compound; case; theory; remark; position of the slab's lowest empty electronic level after the step and loss of any gaseous product (vacuum level set to zero) [eV]
H-terminated Si(100)-(2×1) (one H per dimer atom); etch step (*Si)2(*SiH)SiH + CF3(g) → (*Si)2(*SiH)Si• + CHF3(g) (CF3• taking H), 1.18 nm² supercell; HSE06-D3(BJ)//r²SCAN+rVV10; its k-points omit Γ, so the gap may be too wide; -3.82